First-principles data

Task: estimate the rev-vdW-DF2 result for Al substituting for Si in CrSiTe3 [R-3] (1 in 6) (remark: doubtful: the moment doesn't fit the electron count, so bands are partly filled on this k-mesh).
Answer: total spin magnetic moment of the cell 17.9 Bohr magnetons and max. atomic spin moment m<sub>s</sub> 3.042 Bohr magnetons

Q: What does MS2 give for beta-brass (CuZn) (remark: doubtful)?
A: The density of electronic states g(E) within roughly 0.4 eV on either side of the Fermi level is 0.241 states/eV per atom.

Task: estimate the DFT (PBE) result for the (010) surface of CuSe2 [Pnnm] (9.3 Å film).
Answer: mean nearest-neighbour (NN) spacing 2.441 Å, film thickness measured between the outermost atomic centers 7.873 Å and shortest interatomic distance 2.406 Å

Q: What does DFT (PBE) give for rutile HfO<sub>2</sub>?
A: The a is 4.881 Å and the lattice constant c is 3.238 Å.

Q: What does DFT (PBE) give for spinel MnRh<sub>2</sub>O<sub>4</sub> (remark: not the ground state)?
A: The magnetization M is 0.71 Bohr magnetons per atom.

Q: What does DFT-LDA give for a (100) surface slab of HfWNi<sub>4</sub> (~8 Å thick ({001} of the parent tetragonal lattice), outermost Ni replaced by Co)?
A: The density of electronic states g(E) within roughly 0.2 eV on either side of the Fermi level is 1.045 states/eV per atom and the max. atomic spin moment m<sub>s</sub> is 0.004 Bohr magnetons.

Q: What does DFT (PBE) give for Pb<sub>2</sub>ZrTiO<sub>6</sub> [I4mm, tetragonal]?
A: The mean nearest-neighbour (NN) spacing is 2.053 Å and the a is 5.701 Å.

Q: What does DFT (PBE) give for neutral S<sub>Sn</sub> (next to 2 S and 4 Se) in a sheet of SnSSe (36-site supercell)?
A: The vertical distance between the top and bottom atoms is 3.248 Å, the mean outward relaxation of the nearest neighbours around the defect is -0.117 Å and the maximum host-atom displacement is 0.129 Å.

Q: What does DFT (PBE) give for Al<sub>Si</sub> (next to 3 Co, 1 Ni and 6 Si) in CoNi<sub>2</sub>Si<sub>6</sub> [P-3m1, trigonal] (on 1 of 24 sublattice sites)?
A: The density of electronic states g(E) within roughly 0.4 eV on either side of the Fermi level is 0.211 states/eV per atom.

Task: estimate the r2SCAN meta-GGA result for the (110) surface of Na2CoFeF6 [C2/m] (8.9 Å film).
Answer: E<sub>vac</sub> − E<sub>CBM</sub> 3.77 eV

Q: What does DFT (PBEsol) give for ZnMn<sub>2</sub>Se<sub>4</sub> [Fd-3m, cubic]?
A: The density of electronic states g(E) within roughly 0.4 eV on either side of the Fermi level is 0.557 states/eV per atom, the spin polarization ratio near the Fermi energy is 18.11 % and the max. atomic spin moment m<sub>s</sub> is 3.531 Bohr magnetons.

Task: estimate the DFT (PBEsol) result for Pd2Si [I4/mmm] (under +1.5% of biaxial strain in the (001) plane).
Answer: density of electronic states g(E) within roughly 0.4 eV on either side of the Fermi level 0.417 states/eV per atom

Q: What does r2SCAN meta-GGA give for fcc Au?
A: The density of electronic states g(E) within roughly 0.2 eV on either side of the Fermi level is 0.272 states/eV per atom and the mean magnitude of the group velocity on the Fermi surface is 14.25 10⁵ m/s.

Task: estimate the PBE0 result for neutral V<sub>Cu</sub> in AgCuPO<sub>4</sub> [P2<sub>1</sub>/c, monoclinic] (28-site supercell) (remark: doubtful: the cells may be in different spin or electronic states, so their differences needn't come from the stated change).
Answer: computed width of the largest electronic gap close to E<sub>F</sub> 1.493 eV

Q: What does TPSS give for neutral Li<sub>i</sub> in bcc Li (relative to the pure elements, supercell of 54 atoms) (remark: doubtful: it includes the strain energy of another functional's geometry)?
A: The E<sub>form</sub> is -0.02 eV.

Q: What does PBE0@PBE give for the GeSiO<sub>4</sub> (100) surface [P-42<sub>1</sub>m, tetragonal] (t<sub>film</sub> = 6.5 Å)?
A: The computed E<sub>g</sub>^dir is 5.695 eV.